Simulation summary

TaWMo3P5 (P3m1); GGA-PBEsol; V/N: 14 Å^3/atom
Sc2CO (R-3m); GGA-PBEsol (remark: doubtful); near-Fermi-level density of states (DOS, window half-width ≈ 0.2 eV): 0.088 states/eV per atom
NaLiNb2O6 (R3); SevenNet-0 (machine-learned potential); V/N: 12 Å^3/atom
ordered AlP0.25Sb0.75 (Pmm2), (001)-plane biaxial strain: +1%; PET-OMat-S (machine-learned potential) (remark: without LO-TO splitting); highest phonon wavenumber at q = 0 (without LO–TO splitting): 380 cm⁻¹
K2LaYTe4 (C2/m); MACE-MPA-0+D3(BJ) (machine-learned potential); V/N: 36 Å^3/atom
SnGeSi4 (Imm2); GGA-PBEsol; ΔHf: 0.1 eV/atom
CdPbSeTe (R3m); PET-OMAD-S (machine-learned potential); single-crystal elastic constant C11: 41.19 GPa; single-crystal elastic constant C12: 25.62 GPa; single-crystal elastic constant C13: 20.56 GPa; single-crystal elastic constant C33: 48.75 GPa; single-crystal elastic constant C44: -15.59 GPa
Ti9MnO20 (C2/m); PBE+U; ΔHf: -3.3 eV/atom
HfSiTe (P4/nmm); GGA-PBEsol; calculated electronic band gap: 0.0 eV
cadmium orthovanadate (Pmc21); PBE+U; V/N: 15 Å^3/atom
Ta3Nb3V2N8 (P3m1), [11-20] axis strained by -3%, remaining dimensions unchanged; r²SCAN; near-Fermi-level density of states (DOS, window half-width ≈ 0.4 eV): 0.093 states/eV per atom; strain energy per atom: 20.01 meV atom⁻¹; longitudinal stress in uniaxial tension (+) or compression (−): -21.15 GPa
NaMgAs (P4/nmm), -2.25% biaxial strain in the (001) plane; optB86b-vdW; strain energy per atom: 6.376 meV atom⁻¹; mean in-plane normal stress in the tension-positive convention: -1.922 GPa